First-principles data

According to r2SCAN meta-GGA, tetragonal sodium tetrathiostannate (P-42_1c) has a dE_g/dP of 39.7 meV/GPa, a calculated band-gap deformation potential dE_g/d ln V of -1.00 eV, a calculated derivative of the smallest direct gap with respect to ln V of -1.00 eV and a K of 25.2 GPa.

At the r2SCAN+rVV10 level, orthorhombic magnesium mercury telluride MgHg3Te4 (Pmn2_1) shows a dE_g/dP of 72.8 meV/GPa, a calculated band-gap deformation potential dE_g/d ln V of -3.02 eV, a calculated derivative of the smallest direct gap with respect to ln V of -3.02 eV and a K of 41.5 GPa.

According to r2SCAN meta-GGA, 15R-silicon carbide has a dE_g/dP of 0.7 meV/GPa, a calculated band-gap deformation potential dE_g/d ln V of -0.17 eV, a calculated derivative of the smallest direct gap with respect to ln V of -0.56 eV and a K of 228 GPa. Measurements on SiC (R3m) find a bulk modulus of 224 GPa (15R, XRD). Measurements on SiC (3C, F-43m) find a pressure slope of the gap of -3.4 meV/GPa (indirect gap, linear coefficient, optical absorption).

According to r2SCAN+rVV10, Ba3SeS2 (P-3m1) has a dE_g/dP of -35.0 meV/GPa, a calculated band-gap deformation potential dE_g/d ln V of 1.56 eV, a calculated derivative of the smallest direct gap with respect to ln V of 2.06 eV and a K of 44.5 GPa.